Task: estimate the DFT-LDA result for neutral Ca on the Sn site (Ca_Sn) in CaLaInSn [F4̄3m, #216] (cell size N_atoms = 32).
Answer: average DOS within approximately ±0.4 eV of the Fermi level 0.715 states/eV per atom

Task: estimate the HSE12s result for the (100) surface of In3Al2Sb5 [I-4m2] (9.0 Å film).
Answer: ionization energy 5.0 eV

Task: estimate the DFT-LDA result for Nb substituting for Sb (6-fold site) in Sb4Te3 [R-3m] (1 in 28) (remark: doubtful).
Answer: total spin magnetic moment of the cell 2.006 Bohr magnetons

Task: estimate the GGA-PBEsol result for the AuCoS₂ (101̄0) surface [R3̄m, #166] (film thickness 3.8 Å).
Answer: maximum local spin moment 0.462 Bohr magnetons

Task: estimate the HSE result for La₂Cu₄As₃ [I4̄m2, #119].
Answer: computed band gap 0.0 eV

Q: What does HSEsol give for a La atom occupying a Mo lattice site (La_Mo) in A15 Mo₃Sn [Pm3̄n, #223] (4.17% La doping)?
A: The average DOS within approximately ±0.4 eV of the Fermi level is 0.446 states/eV per atom.

Task: estimate the r²SCAN result for Al substituting for Mo in A15 Mo3Si [Pm-3n] (1 in 24).
Answer: length of lattice vector a 4.883 Å, average distance from the dopant site to its 14 nearest neighbors 2.828 Å and relative change in volume per atom -0.086 %

Task: estimate the HSE result for a (100) film of SnTe5 (about 11 Å thick, with Se for the outermost Te).
Answer: workfunction 5.8 eV

Q: What does GAM give for the neutral Sb vacancy (V_Sb) (3-fold site) in a sheet of Sb₂AsS₂ (cell size N_atoms = 30)?
A: The computed energy of the lowest unoccupied state relative to the highest occupied state is 0.000 eV.

Task: estimate the r²SCAN result for SnGe₁₃ [Imm2, #44].
Answer: average DOS within approximately ±0.4 eV of the Fermi level 0.026 states/eV per atom

Task: estimate the GGA-PBEsol result for the (10-10) surface of K2AgNiBr6 [R-3] (6.3 Å film).
Answer: ionization energy 5.9 eV

Q: What does HSE06+D3(BJ) give for a Bi atom occupying a Hf lattice site (Bi_Hf) in HfZrTiTe₆ [P3m1, #156] (sublattice concentration 1/4)?
A: The ΔE_sub is 3.5 eV.